DFT results

Within r²SCAN+rVV10, a surface Ir atom (bonded to H and 9 Ir; 0.1 Å above the adsorbate-free surface's top heavy atom) beside the adsorbed product of the step Pt(MeCp)Me3 → C9H15Pt* + H* (Pt(MeCp)Me3 dissociates at a C-H bond of the ring's methyl) on clean Ir(111) surface (θ = 0.98 nm⁻²) (remark: the product may have lower forms) is found to have a bond length Ir-H of 1.59 Å, a shortest bond length Ir-Ir of 2.68 Å and a longest bond length Ir-Ir of 2.74 Å.